compound	symmetry	system	method	result
NbWS2Se2	Cm	-	DFT (LDA)	density of states within about 0.2 eV of the Fermi level 0.496 states/eV per atom
C1 Nb2 S2	R-3m	2D sheet, 3 layers thick	PBE+D3(BJ)	density of states within about 0.2 eV of the Fermi level 0.303 states/eV per atom
Ag3 Mg1(100) surface	I4/mmm	slab thickness = 10.2 Å	DFT-PBEsol	density of states within about 0.2 eV of the Fermi level 0.391 states/eV per atom
Cr1 Sb2 Ti1(10-10) surface	P-3m1	slab thickness = 10.5 Å	PW91	density of states within about 0.2 eV of the Fermi level 0.591 states/eV per atom; spin polarisation near the Fermi level -6.85 %; largest spin moment on one atom 3.064 μB